DFT results

Compound, Case, Theory, Remark, Result
w-aluminum nitride, "B_Al-Vac_N pair, charge 0, spin 1/2, about Cs symmetry, nucleus: N with 1 B at 1.62 Å and 3 Al at 1.91 to 1.94 Å, 1.62 Å from the atom with the most spin, mean of 2 alike", PBEsol on HSE06 geometries, -, isotropic hyperfine parameter A_iso of ¹⁴N 7.40 MHz; axial part b of the ¹⁴N hyperfine interaction (A∥ = a_iso + 2b) 1.57 MHz; e²Qq/h (¹⁴N) 1.35 MHz; Voronoi spin population of the atom 0.034 electrons
hexagonal boron nitride, "Be_B-N_B pair, at the measured lattice, charge 0, spin 1/2, about Cs symmetry, nucleus: N with 1 N at 1.34 Å, 1 B at 1.45 Å and 1 Be at 1.59 Å, 1.34 Å from the atom with the most spin", r²SCAN on HSE06 geometries, in a test radical the isotropic part was over 25% off the all-electron value, isotropic hyperfine parameter A_iso of ¹⁴N 6.45 MHz; axial part b of the ¹⁴N hyperfine interaction (A∥ = a_iso + 2b) 9.66 MHz